Simulation summary

* Mg5Zn2In (I4/mcm): r²SCAN ħω_p 5.65 eV, root mean square (RMS) electron velocity on the Fermi surface 8.17 ×10⁵ m/s, interconnect figure of merit ρλ 13.5 ×10⁻¹⁶ Ω m², minimum plasma frequency 5.53 eV, maximum plasma energy ħω_p 5.88 eV, product of resistivity and electron mean free path along the most favourable axis 13.2 ×10⁻¹⁶ Ω m²
* BaCuBi2 (Cmcm): r2SCAN+rVV10 ħω_p 4.54 eV, root mean square (RMS) electron velocity on the Fermi surface 8.41 ×10⁵ m/s, interconnect figure of merit ρλ 21.7 ×10⁻¹⁶ Ω m², minimum plasma frequency 1.60 eV, maximum plasma energy ħω_p 6.13 eV, product of resistivity and electron mean free path along the most favourable axis 12.5 ×10⁻¹⁶ Ω m²
* ScAuP2 (P4/nmm): r²SCAN ħω_p 4.71 eV, root mean square (RMS) electron velocity on the Fermi surface 6.56 ×10⁵ m/s, interconnect figure of merit ρλ 17.6 ×10⁻¹⁶ Ω m², minimum plasma frequency 2.21 eV, maximum plasma energy ħω_p 5.55 eV, product of resistivity and electron mean free path along the most favourable axis 13.3 ×10⁻¹⁶ Ω m²
* monoclinic Ce3PrPm2N6 (C2/m): r²SCAN ħω_p 2.31 eV, root mean square (RMS) electron velocity on the Fermi surface 2.52 ×10⁵ m/s, interconnect figure of merit ρλ 27.3 ×10⁻¹⁶ Ω m², minimum plasma frequency 1.86 eV, maximum plasma energy ħω_p 2.51 eV, product of resistivity and electron mean free path along the most favourable axis 23.6 ×10⁻¹⁶ Ω m²
* cubic AlTa4Se8 (F-43m): r²SCAN ħω_p 1.28 eV, root mean square (RMS) electron velocity on the Fermi surface 1.52 ×10⁵ m/s, interconnect figure of merit ρλ 48.1 ×10⁻¹⁶ Ω m²
* tetragonal SrVCoAs2 (I-4m2): r²SCAN ħω_p 2.14 eV, root mean square (RMS) electron velocity on the Fermi surface 2.80 ×10⁵ m/s, interconnect figure of merit ρλ 31.7 ×10⁻¹⁶ Ω m², minimum plasma frequency 1.00 eV, maximum plasma energy ħω_p 2.52 eV, product of resistivity and electron mean free path along the most favourable axis 22.5 ×10⁻¹⁶ Ω m²
* trigonal TiCoNi (P-3m1): r²SCAN ħω_p 3.54 eV, root mean square (RMS) electron velocity on the Fermi surface 3.14 ×10⁵ m/s, interconnect figure of merit ρλ 14.5 ×10⁻¹⁶ Ω m², minimum plasma frequency 3.50 eV, maximum plasma energy ħω_p 3.63 eV, product of resistivity and electron mean free path along the most favourable axis 14.2 ×10⁻¹⁶ Ω m²
* NiRh4In5 (P4/mmm): r²SCAN ħω_p 4.50 eV, root mean square (RMS) electron velocity on the Fermi surface 5.86 ×10⁵ m/s, interconnect figure of merit ρλ 16.0 ×10⁻¹⁶ Ω m², minimum plasma frequency 4.45 eV, maximum plasma energy ħω_p 4.52 eV, product of resistivity and electron mean free path along the most favourable axis 15.9 ×10⁻¹⁶ Ω m²
* monoclinic SrCuMnSe3 (P2_1/m): r²SCAN ħω_p 1.30 eV, root mean square (RMS) electron velocity on the Fermi surface 1.78 ×10⁵ m/s, interconnect figure of merit ρλ 58.1 ×10⁻¹⁶ Ω m², minimum plasma frequency 1.01 eV, maximum plasma energy ħω_p 1.57 eV, product of resistivity and electron mean free path along the most favourable axis 48.1 ×10⁻¹⁶ Ω m²
* rhombohedral Li3In2 (R-3m): r²SCAN ħω_p 5.46 eV, root mean square (RMS) electron velocity on the Fermi surface 10.4 ×10⁵ m/s, interconnect figure of merit ρλ 17.3 ×10⁻¹⁶ Ω m², minimum plasma frequency 4.75 eV, maximum plasma energy ħω_p 5.79 eV, product of resistivity and electron mean free path along the most favourable axis 15.6 ×10⁻¹⁶ Ω m²
* Nb3GaC2 (P63/mmc): r²SCAN ħω_p 2.46 eV, root mean square (RMS) electron velocity on the Fermi surface 3.38 ×10⁵ m/s, interconnect figure of merit ρλ 30.3 ×10⁻¹⁶ Ω m², minimum plasma frequency 1.90 eV, maximum plasma energy ħω_p 2.70 eV, product of resistivity and electron mean free path along the most favourable axis 25.2 ×10⁻¹⁶ Ω m²
* tetragonal Rh2AuAl3 (P4/mmm): r²SCAN ħω_p 5.62 eV, root mean square (RMS) electron velocity on the Fermi surface 8.10 ×10⁵ m/s, interconnect figure of merit ρλ 13.6 ×10⁻¹⁶ Ω m², minimum plasma frequency 5.44 eV, maximum plasma energy ħω_p 5.95 eV, product of resistivity and electron mean free path along the most favourable axis 12.4 ×10⁻¹⁶ Ω m²
* tetragonal Mg5Pd4Al (P4/mmm): r²SCAN ħω_p 5.77 eV, root mean square (RMS) electron velocity on the Fermi surface 8.48 ×10⁵ m/s, interconnect figure of merit ρλ 13.2 ×10⁻¹⁶ Ω m², minimum plasma frequency 5.60 eV, maximum plasma energy ħω_p 5.85 eV, product of resistivity and electron mean free path along the most favourable axis 12.0 ×10⁻¹⁶ Ω m²
* BaZn2SnSi (I4mm): r²SCAN ħω_p 3.58 eV, root mean square (RMS) electron velocity on the Fermi surface 7.88 ×10⁵ m/s, interconnect figure of merit ρλ 31.6 ×10⁻¹⁶ Ω m², minimum plasma frequency 2.77 eV, maximum plasma energy ħω_p 3.93 eV, product of resistivity and electron mean free path along the most favourable axis 27.3 ×10⁻¹⁶ Ω m²
* tetragonal Ti2TaCo (P4/mmm): r²SCAN ħω_p 4.09 eV, root mean square (RMS) electron velocity on the Fermi surface 3.42 ×10⁵ m/s, interconnect figure of merit ρλ 11.4 ×10⁻¹⁶ Ω m², minimum plasma frequency 2.88 eV, maximum plasma energy ħω_p 4.57 eV, product of resistivity and electron mean free path along the most favourable axis 9.26 ×10⁻¹⁶ Ω m²
* PaGe3 (Pm-3m): r²SCAN ħω_p 6.94 eV, root mean square (RMS) electron velocity on the Fermi surface 7.60 ×10⁵ m/s, interconnect figure of merit ρλ 8.23 ×10⁻¹⁶ Ω m²
* Y5Pd4Ag (P4/mmm): r²SCAN ħω_p 5.44 eV, root mean square (RMS) electron velocity on the Fermi surface 6.39 ×10⁵ m/s, interconnect figure of merit ρλ 11.1 ×10⁻¹⁶ Ω m², minimum plasma frequency 5.38 eV, maximum plasma energy ħω_p 5.55 eV, product of resistivity and electron mean free path along the most favourable axis 11.0 ×10⁻¹⁶ Ω m²
* monoclinic Ba5Rh2Zn5 (C2/m): r²SCAN ħω_p 2.69 eV, root mean square (RMS) electron velocity on the Fermi surface 3.91 ×10⁵ m/s, interconnect figure of merit ρλ 28.9 ×10⁻¹⁶ Ω m², minimum plasma frequency 1.93 eV, maximum plasma energy ħω_p 3.23 eV, product of resistivity and electron mean free path along the most favourable axis 21.8 ×10⁻¹⁶ Ω m²
* AgZnIn3 (P21/m): r²SCAN ħω_p 6.85 eV, root mean square (RMS) electron velocity on the Fermi surface 11.2 ×10⁵ m/s, interconnect figure of merit ρλ 12.6 ×10⁻¹⁶ Ω m², minimum plasma frequency 5.87 eV, maximum plasma energy ħω_p 7.90 eV, product of resistivity and electron mean free path along the most favourable axis 9.97 ×10⁻¹⁶ Ω m²
* orthorhombic Y5Sn2Sb2 (Cmce): r2SCAN+rVV10 ħω_p 1.71 eV, root mean square (RMS) electron velocity on the Fermi surface 2.38 ×10⁵ m/s, interconnect figure of merit ρλ 45.3 ×10⁻¹⁶ Ω m², minimum plasma frequency 1.07 eV, maximum plasma energy ħω_p 2.00 eV, product of resistivity and electron mean free path along the most favourable axis 34.0 ×10⁻¹⁶ Ω m²
* HfRhCu (Cmcm): r²SCAN ħω_p 4.15 eV, root mean square (RMS) electron velocity on the Fermi surface 4.03 ×10⁵ m/s, interconnect figure of merit ρλ 13.0 ×10⁻¹⁶ Ω m², minimum plasma frequency 3.71 eV, maximum plasma energy ħω_p 4.58 eV, product of resistivity and electron mean free path along the most favourable axis 11.6 ×10⁻¹⁶ Ω m²
* hexagonal Hf2BiP (P6_3/mmc): r²SCAN ħω_p 2.48 eV, root mean square (RMS) electron velocity on the Fermi surface 4.65 ×10⁵ m/s, interconnect figure of merit ρλ 41.9 ×10⁻¹⁶ Ω m², minimum plasma frequency 2.35 eV, maximum plasma energy ħω_p 2.55 eV, product of resistivity and electron mean free path along the most favourable axis 39.6 ×10⁻¹⁶ Ω m²
* orthorhombic MoCrNi6 (Fmmm): r²SCAN ħω_p 2.67 eV, root mean square (RMS) electron velocity on the Fermi surface 1.88 ×10⁵ m/s, interconnect figure of merit ρλ 14.5 ×10⁻¹⁶ Ω m², minimum plasma frequency 2.52 eV, maximum plasma energy ħω_p 2.79 eV, product of resistivity and electron mean free path along the most favourable axis 13.0 ×10⁻¹⁶ Ω m²
* tetragonal Ta4CuB (P4/mcc): r²SCAN ħω_p 3.58 eV, root mean square (RMS) electron velocity on the Fermi surface 3.76 ×10⁵ m/s, interconnect figure of merit ρλ 15.6 ×10⁻¹⁶ Ω m², minimum plasma frequency 2.74 eV, maximum plasma energy ħω_p 4.84 eV, product of resistivity and electron mean free path along the most favourable axis 9.38 ×10⁻¹⁶ Ω m²